Q: What does SCAN give for tetragonal ordered Hf₀.₅Zr₀.₅O₂ [P4̄m2, no. 115]?
A: The theoretical band gap is 4.88 eV.